Within transition-state theory on optB88-vdW//r2SCAN+rVV10, tricarbonyl(trimethylenemethane)ruthenium adsorbed on a full inhibitor layer of (dimethylamino)dimethyl(3,3,3-trifluoropropyl)silane (bound by SiMe2(C2H4CF3)(NMe2) + H* → SiC5H10F3* + C2H7N; 2.1 per nm²), less one molecule per cell, on a-SiO₂ with an OH site density of 4.1 sites/nm² (cell footprint 1.45 nm²) (remark: not checked against measurements; one patch of a glass that a learned potential made; the slab has a lower form; with estimated vibrations) is found to have a Arrhenius activation energy of molecular desorption (250 °C) of 0.82 eV, a log10 of the rate constant of molecular desorption in s⁻¹ (150 °C) of 7.8, a log10 of the rate constant of molecular desorption in s⁻¹ (250 °C) of 9.7 and a log10 of the rate constant of molecular desorption in s⁻¹ (350 °C) of 10.9. Within transition-state theory on HSE06-D3(BJ)//r2SCAN+rVV10, tetrakis(dimethylamido)hafnium adsorbed on a full inhibitor layer of benzotriazole (bound by benzotriazole + OH* → C6H4N3* + H2O; 4.2 per nm²) on a-HfO₂ with an OH site density of 6.7 sites/nm² (cell footprint 1.19 nm²) (remark: not checked against measurements; one patch of a glass that a learned potential made; with estimated vibrations) is found to have a Arrhenius activation energy of molecular desorption (250 °C) of 0.73 eV, a log10 of the rate constant of molecular desorption in s⁻¹ (150 °C) of 10.3 and a log10 of the rate constant of molecular desorption in s⁻¹ (250 °C) of 12.0. Bis(ethylcyclopentadienyl)ruthenium adsorbed on a full inhibitor layer of (dimethylamino)dimethyl(octyl)silane (bound by SiMe2(nOct)(NMe2) → SiC12H28N* + ½ H2; 1.9 per nm²) on clean ruthenium (0001) surface (cell footprint 1.57 nm²) was studied in transition-state theory on r2SCAN+rVV10 (remark: not checked against measurements; the inhibitors move aside, over an unknown barrier; with estimated vibrations), where its Arrhenius activation energy of molecular desorption (250 °C) equals 0.94 eV, its log10 of the prefactor of molecular desorption in s⁻¹ (250 °C) equals 18.2, its log10 of the rate constant of molecular desorption in s⁻¹ (150 °C) equals 7.1, its log10 of the rate constant of molecular desorption in s⁻¹ (250 °C) equals 9.2 and its log10 of the rate constant of molecular desorption in s⁻¹ (350 °C) equals 10.7.